DFT results

Task: estimate the r²SCAN+rVV10 result for β-BiI (space group C2/m).
Answer: bulk over shear modulus 2.15, longitudinal sound speed 1.96 km/s, transverse sound speed 1.05 km/s, mean sound speed 1.17 km/s, Debye temperature 102 K and minimum lattice thermal conductivity 0.19 W/(m K)

Q: What does r²SCAN+rVV10 give for MgGa2Se4 (space group P-42m)?
A: The hole mass (in the ab plane) is 0.80 m_e and the hole mass (along c) is 2.6 m_e.

Q: What does r2SCAN meta-GGA give for RbCaFe4As4 (space group P4/mmm)?
A: The states at the Fermi level per eV per atom of its element (Ca 3d) is 0.11, the states at the Fermi level per eV per atom of its element (Fe 3d) is 1.13, the states at the Fermi level per eV per atom of its element (As 4s) is 0.013 and the states at the Fermi level per eV per atom of its element (As 4p) is 0.10.

Task: estimate the HSE06 hybrid DFT result for GdYMn2Cl2 (space group P3m1).
Answer: calculated band gap 0.00 eV